{"formula": "a free-standing (001) film of 6 cation layers cut from polar orthorhombic (Pca21) HfO2", "case": "polar axis c, at -1.5% biaxial strain, bare, faces named by its polarization as cut", "xc": "LDA on r²SCAN+rVV10 geometries", "remark": "not checked against measurements; the film left that phase as it relaxed, and what it became depends on the search", "surface excess energy per unit area, averaged over both sides and referenced to the equally strained crystal [J/m2]": 1.858, "E_rel (ref. bulk m-phase, P21/c, at zero strain) [meV per cation]": 541.1, "vacuum level offset ΔE_vac (positive polar face minus negative polar face) [eV]": 0.00}
{"formula": "free-standing ZrO2 slab (parent phase: polar orthorhombic Pca21, orientation: (001), cation layers: 8)", "case": "bulk polarization along c, both surfaces with 2 H2O adsorbed apiece per 27 Å² cell, surface polarity assigned as cleaved", "xc": "PBEsol on r²SCAN+rVV10 geometries", "remark": "not checked against measurements; the film left that phase as it relaxed, and what it became depends on the search", "slab energy in excess of the bulk crystal and free H2O at 0 K, divided by the total area of both surfaces [J/m2]": -0.248, "formation energy relative to monoclinic P21/c bulk and gas-phase H2O at 0 K [meV per cation]": 0.7}
{"formula": "free-standing Hf0.5Zr0.5O2 slab (parent phase: polar orthorhombic Pca21, orientation: (111), cation layers: 2)", "case": "polar c axis, alternating Hf/Zr planes, 4 × (O → 2 F) per 45 Å² surface cell on each side", "xc": "r²SCAN+rVV10", "remark": "not checked against measurements; includes the effect of the field from its faces' net charge; it may have no barrier to the lower form; only metastable", "area-normalized excess energy ΔE/2A (average of both faces, relative to the crystal and free HF and H2O at 0 K) [J/m2]": -0.785, "E_rel w.r.t. bulk monoclinic P21/c, HF(g) and H2O(g) at 0 K [meV per cation]": -517.0, "ΔE per O → 2 F exchange vs. the bare slab (HF in, H2O out, negative if favorable) [eV]": -1.639, "E_rel with respect to the lowest minimum located for this film [meV per cation]": 212}